Simulation summary

crystal  symmetry  system  observed  method  remark  result
orthorhombic ordered Hf0.5Zr0.5O2  Pmmn  +0.8% isotropic strain within the (001) plane  -  PBE  doubtful  hole mass (harmonic mean over directions) 1.492 m_e
rhombohedral Sc3GaO6  R3  -  -  PBE  doubtful  hole mass (harmonic mean over directions) 1.287 m_e
cubic Zr3SiO8  P-43m  +3.6% [110] uniaxial strain, lateral dimensions fixed  -  PBEsol  doubtful  hole mass (harmonic mean over directions) 2.743 m_e
trigonal CdS  P3m1  +1.5% isotropic strain within the (0001) plane  unstrained CdS (P63mc): hole mass = 0.8 m_e (density-of-states)  PBEsol  -  hole mass (harmonic mean over directions) 0.292 m_e; energy relative to the unstrained cell 3.049 meV/atom; mean in-plane stress, positive in tension 1.468 GPa